Calculated properties

| formula | symmetry | case | functional | remark | result |
|---|---|---|---|---|---|
| gamma-TiH | P42/mmc | +3% biaxial strain in the (001) plane, other dimensions held | PW91 | - | density of electronic states g(E) within roughly 0.2 eV on either side of the Fermi level 0.629 states/eV per atom; average Fermi velocity 2.361 10⁵ m/s; strain energy E_s 15.60 meV/atom; direction-averaged in-plane stress σ_ip (positive for tension) 7.374 GPa |
| B2 GaNi | Pm-3m, No. 221 | - | LDA | - | density of electronic states g(E) within roughly 0.2 eV on either side of the Fermi level 0.406 states/eV per atom; average Fermi velocity 7.643 10⁵ m/s |
| AgCu4Pt | Pm, No. 6 | +1% (001) biaxial strain | PBEsol | - | density of electronic states g(E) within roughly 0.2 eV on either side of the Fermi level 0.290 states/eV per atom; strain energy E_s 2.169 meV/atom; direction-averaged in-plane stress σ_ip (positive for tension) 2.933 GPa |
| NiAs-type scandium monotelluride | - | - | SCAN | - | density of electronic states g(E) within roughly 0.2 eV on either side of the Fermi level 0.681 states/eV per atom; average Fermi velocity 3.811 10⁵ m/s |
| HfSi2Ta | R-3m, No. 166 | uniaxially strained by -2% along [11-20] | LDA (VWN) | - | density of electronic states g(E) within roughly 0.2 eV on either side of the Fermi level 0.539 states/eV per atom; average Fermi velocity 4.642 10⁵ m/s |
| Hf2Nb3C2N3 | C2/m | - | PBEsol | - | density of electronic states g(E) within roughly 0.2 eV on either side of the Fermi level 0.369 states/eV per atom |
| AlB2-type TiB2 | P6/mmm | - | LDA | - | density of electronic states g(E) within roughly 0.2 eV on either side of the Fermi level 0.121 states/eV per atom |
| O4OsSrZn | I4mm, No. 107 | at 6 GPa | AM05 | - | density of electronic states g(E) within roughly 0.2 eV on either side of the Fermi level 0.420 states/eV per atom |
| MoNbSe3Te | P3m1, No. 156 | - | PBE | - | density of electronic states g(E) within roughly 0.2 eV on either side of the Fermi level 0.472 states/eV per atom |
| AgGaSSe | Cm, No. 8 | fixed InGaSSe cell | LDA | - | density of electronic states g(E) within roughly 0.2 eV on either side of the Fermi level 0.574 states/eV per atom; average Fermi velocity 3.609 10⁵ m/s |
| Al2FeLaO6 | Fm-3m, No. 225 | - | WC | not the ground state; doubtful | density of electronic states g(E) within roughly 0.2 eV on either side of the Fermi level 0.253 states/eV per atom; spin polarization near the Fermi level -62.54 % |
| Cu3Pt3SbSn | Pmm2, No. 25 | - | PBE | - | density of electronic states g(E) within roughly 0.2 eV on either side of the Fermi level 0.469 states/eV per atom |
| As2NaSn2 | R-3m, No. 166 | at 3 GPa | LDA | - | density of electronic states g(E) within roughly 0.2 eV on either side of the Fermi level 0.318 states/eV per atom |
| CoCu2Pt | Cmmm, No. 65 | - | RPBE | - | density of electronic states g(E) within roughly 0.2 eV on either side of the Fermi level 1.059 states/eV per atom; average Fermi velocity 2.821 10⁵ m/s; spin polarization near the Fermi level -69.76 %; maximum local spin moment 1.846 Bohr magnetons |
| NiAs-type molybdenum mononitride | - | - | revTPSS | - | density of electronic states g(E) within roughly 0.2 eV on either side of the Fermi level 0.459 states/eV per atom; average Fermi velocity 7.058 10⁵ m/s |
| AsMoSi | P4/nmm, No. 129 | - | r2SCAN | - | density of electronic states g(E) within roughly 0.2 eV on either side of the Fermi level 0.530 states/eV per atom; G_VRH 91.27 GPa; aggregate Young's modulus Y (VRH) 231.9 GPa; C11 258.8 GPa; C12 143.8 GPa; C13 106.4 GPa |
| NNbTa | Cm, No. 8 | - | PBE | - | density of electronic states g(E) within roughly 0.2 eV on either side of the Fermi level 0.383 states/eV per atom |
| FeMnPt6 | P4/mmm, No. 123 | - | optB86b-vdW | - | density of electronic states g(E) within roughly 0.2 eV on either side of the Fermi level 0.872 states/eV per atom; spin polarization near the Fermi level -2.12 %; maximum local spin moment 3.716 Bohr magnetons |
| Al2CoCu | P4/mmm, No. 123 | - | PBEsol | - | density of electronic states g(E) within roughly 0.2 eV on either side of the Fermi level 0.448 states/eV per atom; average Fermi velocity 4.890 10⁵ m/s; spin polarization near the Fermi level 1.20 %; maximum local spin moment 0.351 Bohr magnetons |
| HfMoN2 | P-6m2, No. 187 | - | PBE | - | density of electronic states g(E) within roughly 0.2 eV on either side of the Fermi level 0.639 states/eV per atom |
| tungsten mononitride | P63mc, No. 186 | - | PBE | - | density of electronic states g(E) within roughly 0.2 eV on either side of the Fermi level 0.683 states/eV per atom; average Fermi velocity 3.582 10⁵ m/s |
| AlAsIn2P2 | P-3m1, No. 164 | fixed In2GaP2As cell | LDA | - | density of electronic states g(E) within roughly 0.2 eV on either side of the Fermi level 0.439 states/eV per atom |
| C49-titanium disilicide | - | uniaxially strained by -1.5% along [010] | LDA | - | density of electronic states g(E) within roughly 0.2 eV on either side of the Fermi level 0.258 states/eV per atom |
| Nb2SSe2Te | P3m1 | on the lattice of Mo2SSe2Te | LAK | - | density of electronic states g(E) within roughly 0.2 eV on either side of the Fermi level 1.213 states/eV per atom |
| ordered Ge0.75Sn0.25 | P-4m2, No. 115 | - | PBEsol | - | density of electronic states g(E) within roughly 0.2 eV on either side of the Fermi level 0.071 states/eV per atom |
| Zr2FeB2 | P4/mbm | +3.6% shear strain between [001] and [100] | PBE | - | density of electronic states g(E) within roughly 0.2 eV on either side of the Fermi level 0.361 states/eV per atom; spin polarization near the Fermi level 1.55 %; maximum local spin moment 0.487 Bohr magnetons; strain energy E_s 8.304 meV/atom; τ 5.820 GPa |
| HfNbSe2Te2 | P2/m, No. 10 | - | rev-vdW-DF2 | - | density of electronic states g(E) within roughly 0.2 eV on either side of the Fermi level 0.582 states/eV per atom |
| Ta3W4Ag | Pm | at 10 GPa | LDA | - | density of electronic states g(E) within roughly 0.2 eV on either side of the Fermi level 0.656 states/eV per atom |
| KNi2Se2 | I4/mmm, No. 139 | -1% (001) biaxial strain | PBEsol | - | density of electronic states g(E) within roughly 0.2 eV on either side of the Fermi level 1.107 states/eV per atom; strain energy E_s 0.830 meV/atom; direction-averaged in-plane stress σ_ip (positive for tension) -0.679 GPa |
| HfNiRu2Si4 | Pm, No. 6 | - | LDA (VWN) | - | density of electronic states g(E) within roughly 0.2 eV on either side of the Fermi level 0.342 states/eV per atom |
| Co2NbNi | Pmm2, No. 25 | - | PBEsol | - | density of electronic states g(E) within roughly 0.2 eV on either side of the Fermi level 0.922 states/eV per atom; average Fermi velocity 2.766 10⁵ m/s; spin polarization near the Fermi level -37.20 %; maximum local spin moment 1.427 Bohr magnetons |
| Ge6HfTa2 | C222, No. 21 | -2% (100) biaxial strain | SCAN | - | density of electronic states g(E) within roughly 0.2 eV on either side of the Fermi level 0.240 states/eV per atom |